crystal  system  functional  remark  Et − Ev (+5/+4), a-InGaZn₄O₇ [eV]
O vacancy with 2 neighboring O replaced by 2 N, near the a-HfO₂/a-InGaZn₄O₇ interface  0.6 Å from interface 1 on the amorphous InGaZn₄O₇ side  DFT-HSE06  one site in one model; a metastable level; a nearby site is lower; a lower state of another sort isn't counted; includes a wider rearrangement of the stack; an unsure charge correction; this method missed its lab check  1.35